Calculated properties

When VCo3B4 [Pmm2] is calculated with r2SCAN, the maximum local magnetic moment is 1.18 Bohr magnetons, the net magnetization is 0.00 T, the absolute spin polarisation at the Fermi level is 0.0 % and the FM stabilisation energy against the most favourable competing order is -21 meV per magnetic atom.
When AgBi₂K₄Sn [Pma2, No. 28] is calculated with PET-MAD, harmonic, on a structure that the potential relaxed and DFT didn't, the wavenumber of the lowest-lying q = 0 optical phonon computed with an ML potential (negative for an unstable mode) is -35 cm⁻¹, the highest Γ-point phonon frequency without LO-TO splitting (machine-learning potential) is 168 cm⁻¹, the phonon ω_min over cell-doubling q (ML potential, < 0 if imaginary) is -37 cm⁻¹, the imaginary soft-mode frequency from an ML potential (most negative value, 0 if none) is -37 cm⁻¹ and the MLIP maximum phonon frequency is 170 cm⁻¹.
When CoPW [P4/nmm, No. 129] is calculated with r2SCAN, the volumetric mass density is 12.51 g/cm³, the decomposition energy ΔE_d (compound minus competing phases) is 90 meV atom⁻¹, the E_coh is 5.64 eV/atom and the N(E_F) is 0.47 per eV per atom.
When Hf₂NaS₄ [P2/m, No. 10] is calculated with r2SCAN, the transparency bandwidth above the lowest plasmon energy is 1.13 eV, the energy width of the hyperbolic regime is 1.01 eV, the metric chroma (C*) is 20, the CIE L* is 49, the CIELAB red–green component is 2 and the CIE 1976 colour parameter b* is -20.